Simulation summary

crystal; space group; case; functional; result
rhombohedral Ga5P2As2Sb; No. 160; -; hybrid DFT (HSE06); "calculated minimum direct band gap 0.500 eV; reciprocal of the direction-averaged inverse hole effective mass 0.192 m_0"
orthorhombic B4PAsSb2; No. 25; at 6 gigapascals; B3PW91; calculated minimum direct band gap 1.364 eV